Simulation summary

We ran DFT (r2SCAN) on tetragonal K2SnCl6 in P4/mnc (-1.5% uniaxial strain along [001]) and found that its average electron effective mass is 0.61 m_e. When ordered Cd<sub>0.5</sub>Hg<sub>0.5</sub>Te in P-6m2 (external pressure of 1 GPa) is calculated with DFT-PBE, the mean Fermi velocity ⟨v<sub>F</sub>⟩ is 3.031 10⁵ m/s.